Calculated properties

the Ne + Ni system (two neutral atoms in free space) (lowest state found, V(r)/(Z_1Z_2e²/4πε_0r)) was studied in scalar-relativistic r2SCAN (remark: not checked against measurements), where its screening function (1 Å apart) equals 0.0100, its screening function (1.1 Å apart) equals 0.00657, its screening function (1.2 Å apart) equals 0.00425, its screening function (1.3 Å apart) equals 0.00275, its screening function (1.4 Å apart) equals 0.00182 and its screening function (1.5 Å apart) equals 0.00123.
the V + Ag system (two neutral atoms in free space) (lowest state found, V(r)/(Z_1Z_2e²/4πε_0r)) was studied in scalar-relativistic r2SCAN (remark: not checked against measurements; r2SCAN's free V atom has a configuration that isn't the lowest in CCSD(T)), where its screening function (0.9 Å apart) equals 0.0115, its screening function (1 Å apart) equals 0.00802, its screening function (1.1 Å apart) equals 0.00564, its screening function (1.2 Å apart) equals 0.00398, its screening function (1.3 Å apart) equals 0.00280 and its screening function (1.4 Å apart) equals 0.00194.
Within scalar-relativistic r2SCAN, the V + As system (two neutral atoms in free space) (lowest state found, V(r)/(Z_1Z_2e²/4πε_0r)) (remark: not checked against measurements; r2SCAN's free V atom has a configuration that isn't the lowest in CCSD(T)) is found to have a screening function (0.9 Å apart) of 0.0138, a screening function (1 Å apart) of 0.00970, a screening function (1.1 Å apart) of 0.00673, a screening function (1.2 Å apart) of 0.00457, a screening function (1.3 Å apart) of 0.00308 and a screening function (1.4 Å apart) of 0.00204.
the Y + Sn system (two neutral atoms in free space) (lowest state found, V(r)/(Z_1Z_2e²/4πε_0r)) was studied in scalar-relativistic r2SCAN (remark: not checked against measurements), where its screening function (1.3 Å apart) equals 0.00333, its screening function (1.4 Å apart) equals 0.00245, its screening function (1.5 Å apart) equals 0.00179, its screening function (1.6 Å apart) equals 0.00128, its screening function (1.8 Å apart) equals 0.000611 and its screening function (2 Å apart) equals 0.000233.
the Al + S system (two neutral atoms in free space) (lowest state found, V(r)/(Z_1Z_2e²/4πε_0r)) was studied in scalar-relativistic r2SCAN (remark: not checked against measurements), where its screening function (1.5 Å apart) equals 0.00135, its screening function (1.6 Å apart) equals -0.000264 and its screening function (1.8 Å apart) equals -0.00219.
Within scalar-relativistic r2SCAN, the P + Pb system (two neutral atoms in free space) (lowest state found, V(r)/(Z_1Z_2e²/4πε_0r)) (remark: not checked against measurements) is found to have a screening function (0.7 Å apart) of 0.0243, a screening function (0.8 Å apart) of 0.0169 and a screening function (0.9 Å apart) of 0.0118.
the Na + Mn system (two neutral atoms in free space) (lowest state found, V(r)/(Z_1Z_2e²/4πε_0r)) was studied in scalar-relativistic r2SCAN (remark: not checked against measurements), where its screening function (1 Å apart) equals 0.0140, its screening function (1.1 Å apart) equals 0.0100, its screening function (1.2 Å apart) equals 0.00720, its screening function (1.3 Å apart) equals 0.00523, its screening function (1.4 Å apart) equals 0.00387 and its screening function (1.5 Å apart) equals 0.00288.
Within scalar-relativistic r2SCAN, the P + S system (two neutral atoms in free space) (lowest state found, V(r)/(Z_1Z_2e²/4πε_0r)) (remark: not checked against measurements) is found to have a screening function (1.5 Å apart) of 0.000279, a screening function (1.6 Å apart) of -0.000997 and a screening function (1.8 Å apart) of -0.00229.